Task: estimate the ωB97M-V//r2SCAN+rVV10 result for the reaction O-[C3H9Si]* + HfCp2Me2 → O-Hf(C5H5)2Me* + [C3H9Si]Me (HfCp2Me2 = bis(cyclopentadienyl)dimethylhafnium) at a full inhibitor layer of (dimethylamino)trimethylsilane (bound by SiMe3(NMe2) + H* → SiC3H9* + C2H7N; 2.8 per nm²), less one molecule per cell, on amorphous SiO2 with 4.1 OH/nm² (1.45 nm² supercell) (remark: not checked against measurements; one patch of a glass that a learned potential made; the separated products may be too high; the slab has a lower form).
Answer: reaction energy to the fully separated products, referenced to the separated reactants -0.79 eV